Calculations on KAlTiO4 (P31c) with r2SCAN meta-GGA yield a ΔE(VB1–VB2) of 0.00 eV.

With r2SCAN meta-GGA, we obtain for CsBeUN3 (P2_1/m, #11) a calculated energy band gap of 1.46 eV.

Calculations on La6SiP2Te3 (C2/m, #12) with r²SCAN+rVV10 yield a La 5d orbital occupancy per atom of 2.0, a La 4f orbital occupancy per atom of 0.2, a barycentre of the filled part of the La 4f band referenced to the Fermi energy of -2.12 eV, a Si 3p orbital occupancy per atom of 3.0, a barycentre of the filled part of the Si 3p band referenced to the Fermi energy of -1.28 eV and a P 3p orbital occupancy per atom of 3.8.

With HSE06 hybrid DFT, we obtain for Li2HfN2 (P-3m1, #164) a calculated energy band gap of 2.93 eV.

With r2SCAN meta-GGA, we obtain for TaPdSi (Pnma, #62) (remark: metallic, and in good metals electrons carry most of the heat) a Pugh's ratio B/G of 2.46, a longitudinal sound velocity of 5.39 km/s, a vt of 2.76 km/s, an average sound velocity of 3.10 km/s, a θ_Debye of 374 K and a κph,min of 1.0 W/(m·K).

Calculations on Cu2ZnNiTe4 (I-42m, #121) with r²SCAN+rVV10 yield a normalized volume derivative of the magnetic moment, (V/M)(dM/dV) of 6.01 and a bulk modulus under hydrostatic loading of 58.8 GPa.

Calculations on Nb6IrGa (Pm-3) with r2SCAN meta-GGA yield an absorption cross section per unit volume of a small sphere in water from 400 to 700 nm of 10 μm²/μm³ and an absorption cross section per unit volume of a small sphere in water from 700 to 1350 nm of 2.6 μm²/μm³.

With r2SCAN meta-GGA, we obtain for SrPdCuSn2 (I-4m2) a partial DOS of Sr 4d states at EF per eV and Sr atom of 0.48, a partial DOS of Pd 4d states at EF per eV and Pd atom of 0.29, a partial DOS of Cu 3d states at EF per eV and Cu atom of 0.13, a partial DOS of Sn 5s states at EF per eV and Sn atom of 0.053 and a partial DOS of Sn 5p states at EF per eV and Sn atom of 0.53.

With r2SCAN meta-GGA, we obtain for NbCrGaC (P-3m1) a lightness (L*) of 78, a CIELAB a* (+ red, − green) of -2, a CIELAB yellow-blue coordinate b* of 2 and a CIELAB chroma C* of 3.

Calculations on Sr3Ga3SbSi2O14 (P321, #150) with r2SCAN meta-GGA yield a magnitude of e²qQ/h at the Ga site of 27.2 MHz, a highest zero-field quadrupole resonance frequency of the Ga nuclei of 13.6 MHz, a principal component of the electric field gradient at the antimony site of -3.71 ×10²¹ V/m², an asymmetry parameter of the electric field gradient at Sb of 0.00, a magnitude of e²qQ/h at the Sb site of 48.8 MHz and a highest zero-field quadrupole resonance frequency of the Sb nuclei of 14.6 MHz.

Calculations on ZrTi2Ir3 (P4/mmm, #123) with r2SCAN meta-GGA yield a reflectance trough wavelength of 460 nm and a R at the reflectance dip of 50 %.

With HSE06 hybrid DFT, we obtain for Ti4GeC3 MAX phase a calculated energy band gap of 0.00 eV.

Calculations on Fr2MnF6 (Fm-3m) with r²SCAN+U yield an effective mass of electrons of 9.70 m_e.

With r2SCAN meta-GGA, we obtain for Mg5InSn2 (Immm, #71) an In 5s orbital occupancy per atom of 1.7, a barycentre of the filled part of the In 5s band referenced to the Fermi energy of -4.94 eV, an In 5p orbital occupancy per atom of 2.5, a barycentre of the filled part of the In 5p band referenced to the Fermi energy of -2.85 eV, a Sn 5s orbital occupancy per atom of 1.8 and a barycentre of the filled part of the Sn 5s band referenced to the Fermi energy of -7.31 eV.

Calculations on Sr3Fe2NbO9 (P-3m1) with r²SCAN+U yield a Bader partial charge averaged over Sr sites of 1.64 e, a Bader partial charge averaged over Fe sites of 1.97 e, a Bader partial charge averaged over Nb sites of 2.82 e and a Bader partial charge averaged over O sites of -1.30 e.

Calculations on NdAgSn (P6_3mc, #186) with r2SCAN meta-GGA yield an elastic stiffness constant C11 of 138 GPa, an elastic stiffness constant C12 of 61.7 GPa, an elastic stiffness constant C13 of 42.9 GPa, an elastic stiffness constant C33 of 102 GPa and an elastic stiffness constant C44 of 51.2 GPa.